Task: estimate the PBE+U result for Li2Cr3VO8 [#12].
Answer: largest on-site spin moment 2.920 μB

Task: estimate the rev-vdW-DF2 result for WReS2Te2 [#187].
Answer: volume 21.3 Å^3/atom

Task: estimate the DFT (r2SCAN) result for Ga2B3P5 [#44] (-1.2% uniaxial strain parallel to [001]) (remark: doubtful).
Answer: orientationally averaged effective hole mass (harmonic average) 0.271 mₑ

Task: estimate the PBE+D3(BJ) result for BeZnSeTe [#25] ((100)-plane biaxial strain: +1.2%).
Answer: min. optical phonon freq. at Γ (imag. as negative) 42.94 1/cm and mean electronic dielectric constant ε_∞ 7.224